First-principles data

With GAM, we obtain for tetragonal Ir2ZnGa [P4/mmm] a N(E) within ~0.4 eV of EF of 0.314 states/eV per atom.
With HSE12s, we obtain for Pt substituting for Cu in Y2AuCuSi2 [P-6m2] (1 in 4) a N(E) within ~0.4 eV of EF of 0.238 states/eV per atom.
With LDA, we obtain for Sb substituting for Se in NiCo2Se4 [I41/amd] (1 in 16) a N(E) within ~0.4 eV of EF of 0.619 states/eV per atom.
Calculations on tetragonal Rh2AgGa2 [P4/mbm] with r²SCAN+SOC yield a N(E) within ~0.4 eV of EF of 0.368 states/eV per atom.
With HSE06, we obtain for a neutral Au vacancy defect (next to 8 Au, 1 Ba and 5 Pd) in monoclinic BaPd5Au7 [C2] (26-atom host supercell) a N(E) within ~0.4 eV of EF of 0.330 states/eV per atom.
With HSE06, we obtain for a neutral Ta vacancy defect (site 2 of 2) in hexagonal MgTa3B8 [P6/mmm] (48-atom host supercell) a N(E) within ~0.4 eV of EF of 0.208 states/eV per atom.
Calculations on C substituting for N (site 1 of 7) in Ta3Nb4N7 [Amm2] (7.14% C) with r2SCAN yield a N(E) within ~0.4 eV of EF of 0.210 states/eV per atom.
Calculations on Co incorporated on the Ni sublattice (next to 9 Ni and 3 Pd) in rhombohedral PtPdNi2 [R-3m] (6.25% Co substitution) with PBEsol yield a N(E) within ~0.4 eV of EF of 1.466 states/eV per atom, a spin polarisation near the Fermi level of -45.25 %, a total spin magnetic moment of the cell of 14.27 Bohr magnetons and a largest local magnetic moment (spin contribution) of 1.976 Bohr magnetons.
Calculations on Nb3TaVN5 [Cm] with PBEsol yield a N(E) within ~0.4 eV of EF of 0.184 states/eV per atom and a Nb3V2N5–Nb3Ta2N5 mixing energy (Cm endmembers as reference) of 8.308 meV atom⁻¹.
With PBEsol, we obtain for a neutral Zn vacancy defect in tetragonal Pd2ZnIn [P4/mmm] (32-atom host supercell) a N(E) within ~0.4 eV of EF of 0.382 states/eV per atom.
With HSE06, we obtain for neutral Sc on the Y site (site 2 of 2) in triclinic La2Y3ScTe6 [P-1] (36-atom host supercell) a N(E) within ~0.4 eV of EF of 0.566 states/eV per atom.
Calculations on hexagonal Zr5ZnSn3 [P6_3/mcm] with r2SCAN yield a N(E) within ~0.4 eV of EF of 0.684 states/eV per atom.